Formula  Symmetry  System  Functional  Remark  Result
TiAlN2  I41/amd  Fe migration by the vacancy mechanism, an ordered alloy, on N's site, paired with a vacancy of N  RPBE on r2SCAN geometries  not checked against measurements  binding energy of the solute–vacancy pair (positive values mean binding) 0.98 eV
cyclo[CH$_{2}$CH$_{2}$CH$_{2}$CH$_{2}$CH$_{2}$]* → cyclo[CH$_{2}$CH$_{2}$CH$_{2}$CH$_{2}$CH]* + H* on the Al-terminated (10$\bar{1}$1) surface of Ni$_{2}$Al$_{3}$  -  -  harmonic transition-state theory on RPBE//rev-vdW-DF2  -  log10 of the backward rate constant in site⁻¹ s⁻¹ at 300 °C and unit coverages 1.0; log10 of the reaction probability per gas-surface collision at 300 °C -14.0